Within LDA, a (001) film of CoO (about 12 Å thick, with Mg for the outermost Co) is found to have a work function of 3.16 eV.
ZrTiPd2Sn2 (P-4m2) was studied in r2SCAN, where its crystallographic density D_x equals 7.926 g/cm^3, its mean nearest-neighbour distance equals 2.708 Å, its average bond length from Ti to its 4 closest atoms equals 2.690 Å and its average bond length from Zr to its 4 closest atoms equals 2.744 Å.
the ordered Ge0.5Si0.5O2(100) surface (C2) (4.2 Å film) was studied in LAK, where its calculated direct band gap equals 5.135 eV.
Within optB88-vdW, the dicalcium cuprate(001) surface (Immm) (18.1 Å film) is found to have a γ_surf of 1.09 J/m².